Simulation summary

When CGeSi2(11-20) surface (P3m1) (5.1 Å thick film) is calculated with GGA-PBE, the mean density of states in a window of roughly ±0.2 eV centred on EF is 0.451 states/eV per atom.
We ran GGA-PBEsol on the (110) surface of BaCa (Pm-3m) (13.1 Å film) and found that its mean density of states in a window of roughly ±0.2 eV centred on EF is 1.680 states/eV per atom.
When L12 MnPt3 (Pm-3m) is calculated with GGA-PBE, the mean density of states in a window of roughly ±0.2 eV centred on EF is 0.783 states/eV per atom, the avg. Fermi velocity vF is 4.202 10⁵ m/s, the spin polarisation in the vicinity of the Fermi level is 26.64 % and the maximum local spin moment is 3.698 μB. In the lab, it shows an ordered moment of 3.6 μB (Cu3Au type, for Mn, 77 K, atomically ordered).
We ran GGA-PBEsol on a (111) film of InSc3 (ca. 8 Å thick, outermost indium exchanged for magnesium) and found that its mean density of states in a window of roughly ±0.2 eV centred on EF is 1.728 states/eV per atom.
When CVW(100) surface (Pmn2_1) (4.4 Å thick film) is calculated with GGA-PBE, the mean density of states in a window of roughly ±0.2 eV centred on EF is 1.152 states/eV per atom.
We ran GGA-PBEsol on CN2Ta2W(010) surface (Amm2) (7.3 Å thick film) and found that its mean density of states in a window of roughly ±0.2 eV centred on EF is 0.493 states/eV per atom.
When the (001) surface of ZrB12 (Fm-3m) (7.4 Å film) is calculated with GGA-PBE, the mean density of states in a window of roughly ±0.2 eV centred on EF is 0.224 states/eV per atom.
When a sheet of TiMoTe4 (C2/m) (1 layer) is calculated with r²SCAN, the mean density of states in a window of roughly ±0.2 eV centred on EF is 0.488 states/eV per atom.
We ran GGA-PBEsol on the (110) surface of Hf6C5 (C2/m) (9.4 Å film) and found that its mean density of states in a window of roughly ±0.2 eV centred on EF is 0.409 states/eV per atom.
We ran BLYP on Al2CuNi(010) surface (Cm) (8.7 Å thick film) and found that its mean density of states in a window of roughly ±0.2 eV centred on EF is 0.402 states/eV per atom.
We ran GGA-PBE on orthorhombic iron tetraboride and found that its mean density of states in a window of roughly ±0.2 eV centred on EF is 0.333 states/eV per atom.
We ran GGA-PBE on B2InMn2(100) surface (Cmmm) (4.3 Å thick film) (remark: doubtful) and found that its mean density of states in a window of roughly ±0.2 eV centred on EF is 1.436 states/eV per atom.
When tungsten monocarbide (P6_3/mmc) is calculated with WC, the mean density of states in a window of roughly ±0.2 eV centred on EF is 0.280 states/eV per atom.
We ran GGA-PBE on a (100) film of titanium trialuminide (ca. 10 Å thick, outermost aluminum exchanged for gallium) and found that its mean density of states in a window of roughly ±0.2 eV centred on EF is 0.722 states/eV per atom.
When the (001) surface of S (Pm-3m) (15.2 Å film) is calculated with GGA-PBEsol (remark: doubtful: the cells may differ in a second way, such as a distortion that only some of them made, so their differences needn't come from the stated change), the mean density of states in a window of roughly ±0.2 eV centred on EF is 0.457 states/eV per atom.
When nickel sulphide(001) surface (Fm-3m) (4.7 Å thick film) is calculated with GGA-PBE, the mean density of states in a window of roughly ±0.2 eV centred on EF is 0.980 states/eV per atom.
We ran DFT-LDA on the (001) surface of TaW2 (Fmmm) (13.5 Å film) and found that its mean density of states in a window of roughly ±0.2 eV centred on EF is 0.600 states/eV per atom.
We ran r²SCAN on the (100) surface of Y2AlSi2 (Immm) (6.1 Å film) (remark: doubtful) and found that its mean density of states in a window of roughly ±0.2 eV centred on EF is 0.607 states/eV per atom.
We ran GGA-PBE on rutile tungsten(IV) oxide(100) surface (P4_2/mnm) (12.5 Å thick film) and found that its mean density of states in a window of roughly ±0.2 eV centred on EF is 0.302 states/eV per atom.
We ran GGA-PBE on a (0001) film of AuAg3 (about 9 Å thick) (remark: doubtful) and found that its mean density of states in a window of roughly ±0.2 eV centred on EF is 0.186 states/eV per atom.
We ran GGA-PBEsol on B31 nickel monosilicide(001) surface (14.0 Å thick film) and found that its mean density of states in a window of roughly ±0.2 eV centred on EF is 0.408 states/eV per atom.
We ran DFT-LDA on a sheet of TaSnSe4 (P2/m) (1 layer) and found that its mean density of states in a window of roughly ±0.2 eV centred on EF is 0.439 states/eV per atom.
We ran GGA-PBE on titanium(III) nitride(110) surface (10.4 Å thick film) and found that its mean density of states in a window of roughly ±0.2 eV centred on EF is 0.478 states/eV per atom.
We ran r²SCAN on BiP2SnSr2(110) surface (P4mm) (9.4 Å thick film) and found that its mean density of states in a window of roughly ±0.2 eV centred on EF is 0.343 states/eV per atom.